Simulation summary

compound & symmetry & system & theory & remark & result \\
\hline
AlCNb$_2$ & R3m & using the Nb$_2$GaC cell parameters & r2SCAN & - & density of states within about 0.2 eV of the Fermi level 0.367 states/eV per atom; mean Fermi velocity 5.119 10⁵ m/s \\
Rh$_3$Ti$_2$Y & P4/mmm & using the YHf$_2$Rh$_3$ cell parameters & r2SCAN & doubtful & density of states within about 0.2 eV of the Fermi level 0.716 states/eV per atom \\